Formula, Symmetry, Functional, Result
SnPO3Cl3, "P-1, #2", r²SCAN, formation energy per atom -1.69 eV/atom
SrW2O7, "P21/c, #14", r²SCAN, volume 17.7 Å3/atom